- interstitial O near the interface of monoclinic HfO2(001) on amorphous SiO2, 6.3 Å into the monoclinic HfO2 from interface 1, bonded to 3 Hf + 1 O at charge +2, bonded to 3 Hf at charge -2: r²SCAN (remark: one site in one model; shallow levels aren't counted; the defect moves or rebonds away from this site; its depth differs with its charge) q_stable at E_F = E_VBM of monoclinic HfO₂ 2 e, stable charge with the Fermi level at the CBM of monoclinic HfO₂ -2 e